crystal  symmetry  method  remark  result
MgGaAlSe4  I-4  SevenNet-0 (machine-learned potential)  -  elastic tensor component C44 25.13 GPa; Poisson's ratio νH in the Hill approximation 0.276; polycrystalline longitudinal sound velocity 3.826 km/s; vt (polycrystal) 2.127 km/s; Debye temperature derived from elastic moduli 237.7 K
LiAu2SbI6  P4/m  SevenNet-l3i5+D3(BJ) (machine-learned potential)  doubtful: it relaxed to a cell whose proportions differ from the given one's by over 8%; without LO-TO splitting  ω_max(Γ) 282 1/cm